Calculated properties

monoclinic HfZrCN (P2/m), starting from P2/m structure 2
functional: SevenNet-0 (machine-learned potential)
ΔE relative to P2/m (form 1): -1.580 meV per atom